Relaxed structures from a DFT study of the reaction OH* + EtOH → OEt* + H2O (surface group's replacement) on hydroxylated wurtzite ZnO(0001), with 5.6 bridging OH per nm²

They can include metastable forms and reference structures, such as a clean host or a free molecule. Learned potentials proposed many of the starting structures, and made any amorphous part.

A slab (C2H16O54Zn48), relaxed in r2SCAN+rVV10 with the first 54 atoms held:
120
Lattice="11.174 0 0 -5.587 9.677 0 0 0 30" pbc="T T F"
H 0.863 1.576 6
H 6.45 1.576 6
H 0.863 4.802 6
H 6.45 4.802 6
H 0.863 8.027 6
H 6.45 8.027 6
O 0.86 1.577 6.964
O 6.447 1.577 6.964
O 3.672 3.197 6.997
O 9.259 3.197 6.997
O 0.86 4.803 6.964
O 6.447 4.803 6.964
O -1.915 6.423 6.997
O 3.672 6.423 6.997
O 0.86 8.028 6.964
O 6.447 8.029 6.964
O -1.915 9.648 6.997
O 3.672 9.648 6.997
Zn 4.475 1.585 7.592
Zn 10.062 1.585 7.592
Zn 1.898 3.19 7.626
Zn 7.486 3.19 7.626
Zn -1.112 4.81 7.592
Zn 4.475 4.81 7.592
Zn -3.688 6.416 7.626
Zn 1.898 6.416 7.626
Zn -1.112 8.036 7.592
Zn 4.475 8.036 7.592
Zn -3.688 9.642 7.626
Zn 1.898 9.642 7.626
O 4.606 1.587 9.586
O 10.193 1.587 9.586
O 1.752 3.179 9.559
O 7.339 3.179 9.559
O -0.981 4.812 9.586
O 4.606 4.812 9.586
O 1.752 6.405 9.559
O 7.339 6.405 9.559
O -0.981 8.038 9.586
O 4.606 8.038 9.586
O -3.836 9.63 9.559
O 1.752 9.63 9.559
Zn 3.638 3.2 10.166
Zn 9.225 3.2 10.166
Zn -1.949 6.425 10.166
Zn 3.638 6.425 10.166
Zn -1.949 9.651 10.166
Zn 3.638 9.651 10.166
Zn 0.864 1.565 10.272
Zn 6.451 1.565 10.272
Zn 0.864 4.791 10.272
Zn 6.451 4.79 10.272
Zn 0.864 8.016 10.272
Zn 6.451 8.016 10.272
O 3.582 3.193 12.127
O 9.167 3.192 12.127
O -2.007 6.418 12.126
O 3.585 6.418 12.126
O -2.007 9.645 12.127
O 3.582 9.644 12.127
O 0.887 1.574 12.231
O 6.473 1.575 12.231
O 0.887 4.8 12.23
O 6.475 4.8 12.23
O 0.886 8.027 12.23
O 6.475 8.027 12.231
Zn 4.556 1.58 12.678
Zn 10.143 1.581 12.678
Zn -1.032 4.805 12.673
Zn 4.558 4.805 12.678
Zn -1.032 8.032 12.673
Zn 4.558 8.032 12.677
Zn 1.781 3.187 12.956
Zn 7.367 3.188 12.96
Zn 1.784 6.413 12.952
Zn 7.366 6.413 12.958
Zn -3.807 9.639 12.96
Zn 1.781 9.64 12.956
O 4.531 1.577 14.604
O 10.118 1.581 14.604
O -1.058 4.805 14.599
O 4.533 4.803 14.603
O -1.058 8.029 14.599
O 4.533 8.031 14.603
O 1.795 3.19 14.965
O 7.383 3.188 14.968
O 1.803 6.415 14.958
O 7.38 6.415 14.967
O -3.791 9.642 14.969
O 1.795 9.64 14.965
Zn 3.713 3.191 15.308
Zn 9.3 3.194 15.312
Zn -1.878 6.417 15.304
Zn 3.716 6.417 15.311
Zn -1.874 9.641 15.312
Zn 3.713 9.643 15.308
Zn 0.677 4.807 15.549
Zn 0.677 8.025 15.549
Zn 0.673 1.58 15.569
Zn 6.26 1.575 15.569
Zn 6.26 4.801 15.57
Zn 6.26 8.03 15.57
O -0.313 3.203 16.7
O 5.275 3.189 16.699
O -0.318 6.418 16.695
O 5.273 6.418 16.7
O -0.312 9.632 16.7
O 5.274 9.647 16.699
H -0.443 3.192 17.652
H 5.145 3.192 17.651
H 5.138 6.42 17.651
H -0.442 9.646 17.652
H 5.144 9.647 17.651
C -0.343 6.415 18.098
H 1.603 5.51 18.31
H 1.621 7.28 18.312
H -0.895 5.535 18.468
H -0.877 7.304 18.471
C 1.069 6.4 18.659
H 1.072 6.399 19.752

A slab (C2H16O54Zn48), relaxed in r2SCAN+rVV10 with the first 54 atoms held:
120
Lattice="11.174 0 0 -5.587 9.677 0 0 0 30" pbc="T T F"
H 0.863 1.576 6
H 6.45 1.576 6
H 0.863 4.802 6
H 6.45 4.802 6
H 0.863 8.027 6
H 6.45 8.027 6
O 0.86 1.577 6.964
O 6.447 1.577 6.964
O 3.672 3.197 6.997
O 9.259 3.197 6.997
O 0.86 4.803 6.964
O 6.447 4.803 6.964
O -1.915 6.423 6.997
O 3.672 6.423 6.997
O 0.86 8.028 6.964
O 6.447 8.029 6.964
O -1.915 9.648 6.997
O 3.672 9.648 6.997
Zn 4.475 1.585 7.592
Zn 10.062 1.585 7.592
Zn 1.898 3.19 7.626
Zn 7.486 3.19 7.626
Zn -1.112 4.81 7.592
Zn 4.475 4.81 7.592
Zn -3.688 6.416 7.626
Zn 1.898 6.416 7.626
Zn -1.112 8.036 7.592
Zn 4.475 8.036 7.592
Zn -3.688 9.642 7.626
Zn 1.898 9.642 7.626
O 4.606 1.587 9.586
O 10.193 1.587 9.586
O 1.752 3.179 9.559
O 7.339 3.179 9.559
O -0.981 4.812 9.586
O 4.606 4.812 9.586
O 1.752 6.405 9.559
O 7.339 6.405 9.559
O -0.981 8.038 9.586
O 4.606 8.038 9.586
O -3.836 9.63 9.559
O 1.752 9.63 9.559
Zn 3.638 3.2 10.166
Zn 9.225 3.2 10.166
Zn -1.949 6.425 10.166
Zn 3.638 6.425 10.166
Zn -1.949 9.651 10.166
Zn 3.638 9.651 10.166
Zn 0.864 1.565 10.272
Zn 6.451 1.565 10.272
Zn 0.864 4.791 10.272
Zn 6.451 4.79 10.272
Zn 0.864 8.016 10.272
Zn 6.451 8.016 10.272
O 3.582 3.193 12.127
O 9.167 3.192 12.127
O -2.007 6.418 12.127
O 3.585 6.419 12.125
O -2.007 9.645 12.127
O 3.582 9.644 12.127
O 0.886 1.574 12.231
O 6.473 1.575 12.231
O 0.886 4.8 12.23
O 6.475 4.799 12.23
O 0.886 8.026 12.23
O 6.475 8.026 12.231
Zn 4.556 1.58 12.678
Zn 10.143 1.581 12.677
Zn -1.032 4.805 12.674
Zn 4.557 4.806 12.677
Zn -1.033 8.032 12.673
Zn 4.558 8.032 12.677
Zn 1.78 3.187 12.956
Zn 7.367 3.187 12.96
Zn 1.784 6.414 12.951
Zn 7.366 6.413 12.959
Zn -3.807 9.639 12.96
Zn 1.78 9.64 12.955
O 4.53 1.579 14.604
O 10.117 1.58 14.604
O -1.059 4.805 14.6
O 4.533 4.805 14.602
O -1.058 8.031 14.6
O 4.534 8.032 14.603
O 1.794 3.191 14.965
O 7.382 3.187 14.97
O 1.804 6.416 14.956
O 7.38 6.415 14.968
O -3.792 9.643 14.969
O 1.794 9.639 14.965
Zn 3.712 3.193 15.308
Zn 9.299 3.193 15.313
Zn -1.878 6.418 15.305
Zn 3.717 6.418 15.313
Zn -1.875 9.643 15.313
Zn 3.712 9.643 15.307
Zn 0.677 4.808 15.546
Zn 0.677 8.025 15.547
Zn 0.671 1.581 15.57
Zn 6.259 1.576 15.569
Zn 6.26 4.802 15.571
Zn 6.261 8.032 15.569
O -0.315 3.201 16.7
O 5.272 3.194 16.699
O -0.315 6.42 16.693
O 5.272 6.42 16.7
O -0.314 9.637 16.7
O 5.273 9.648 16.699
H -0.445 3.178 17.652
H 5.14 3.201 17.651
H 5.137 6.418 17.652
H 5.145 9.641 17.651
H -0.444 9.654 17.652
C -0.333 6.412 18.096
H 1.591 5.457 18.299
H 1.654 7.227 18.304
H -0.903 5.545 18.466
H -0.845 7.312 18.475
C 1.081 6.361 18.651
H 1.088 6.357 19.744

A slab (C2H16O54Zn48), relaxed in r2SCAN+rVV10 with the first 54 atoms held:
120
Lattice="11.174 0 0 -5.587 9.677 0 0 0 30" pbc="T T F"
H 0.863 1.576 6
H 6.45 1.576 6
H 0.863 4.802 6
H 6.45 4.801 6
H 0.863 8.027 6
H 6.45 8.027 6
O 0.86 1.577 6.964
O 6.447 1.577 6.964
O 3.672 3.197 6.997
O 9.259 3.197 6.997
O 0.86 4.803 6.964
O 6.447 4.803 6.964
O -1.915 6.423 6.997
O 3.672 6.423 6.997
O 0.86 8.028 6.964
O 6.447 8.029 6.964
O -1.915 9.648 6.997
O 3.672 9.649 6.997
Zn 4.475 1.585 7.592
Zn 10.062 1.585 7.592
Zn 1.898 3.19 7.625
Zn 7.486 3.19 7.625
Zn -1.112 4.81 7.592
Zn 4.475 4.81 7.592
Zn -3.689 6.416 7.625
Zn 1.899 6.416 7.625
Zn -1.112 8.036 7.592
Zn 4.475 8.036 7.592
Zn -3.689 9.642 7.625
Zn 1.898 9.642 7.625
O 4.606 1.587 9.586
O 10.193 1.587 9.586
O 1.751 3.179 9.559
O 7.339 3.179 9.559
O -0.981 4.812 9.586
O 4.606 4.812 9.586
O 1.752 6.405 9.559
O 7.339 6.405 9.559
O -0.981 8.038 9.586
O 4.606 8.038 9.586
O -3.836 9.63 9.559
O 1.751 9.63 9.559
Zn 3.638 3.2 10.166
Zn 9.225 3.2 10.166
Zn -1.949 6.425 10.166
Zn 3.638 6.425 10.166
Zn -1.949 9.651 10.166
Zn 3.638 9.651 10.166
Zn 0.864 1.565 10.272
Zn 6.451 1.565 10.272
Zn 0.864 4.791 10.272
Zn 6.451 4.79 10.272
Zn 0.864 8.016 10.272
Zn 6.451 8.016 10.272
O 3.591 3.149 12.144
O 9.191 3.232 12.137
O -1.986 6.436 12.118
O 3.637 6.405 12.128
O -2.004 9.63 12.12
O 0.846 1.625 12.205
O 0.871 4.788 12.232
O 6.471 4.806 12.214
O 0.916 8.025 12.239
O 6.451 8.018 12.198
O 3.585 9.635 12.155
O 6.462 1.572 12.267
Zn 4.538 1.539 12.748
Zn 10.124 1.595 12.699
Zn 4.565 4.768 12.69
Zn -1.015 8.029 12.691
Zn -1.034 4.85 12.762
Zn 4.573 8.027 12.755
Zn -3.855 9.659 12.841
Zn 7.385 3.217 12.912
Zn 1.825 6.377 12.885
Zn 7.381 6.43 12.927
Zn 1.784 3.188 12.973
Zn 1.789 9.639 12.972
O 10.027 1.622 14.628
O 4.563 4.668 14.618
O -0.939 8.083 14.616
O 4.508 1.398 14.708
O -1.076 4.953 14.699
O 4.586 8.012 14.689
O 1.637 0.067 14.768
O 7.395 3.25 14.925
O 1.92 6.325 14.868
O 7.38 6.428 14.872
O 1.808 3.192 14.976
O 1.768 9.643 15.083
Zn -1.862 3.29 15.319
Zn 3.82 6.343 15.31
Zn -2.098 9.509 15.264
Zn 6.322 1.666 15.42
Zn 3.721 3.084 15.363
Zn 0.833 7.885 15.372
Zn 3.757 9.629 15.353
Zn 0.63 1.608 15.538
Zn 6.322 4.865 15.489
Zn -1.905 6.593 15.506
Zn 0.701 4.819 15.582
Zn 6.414 8.072 15.678
O 10.906 0.013 16.727
O 5.286 2.924 16.739
O -0.306 3.246 16.701
O 5.319 6.262 16.718
O -0.04 6.532 16.716
O -2.777 8.2 16.714
H 5.137 6.031 17.633
H 10.784 0.061 17.678
H 5.169 2.749 17.676
H -0.423 3.239 17.654
H -0.027 6.606 17.674
C -2.558 8.322 18.097
H -1.489 8.508 18.297
H -2.439 6.202 18.457
H -3.109 9.191 18.491
H 7.116 6.883 18.639
C -2.998 7.067 18.828
H -2.839 7.149 19.907
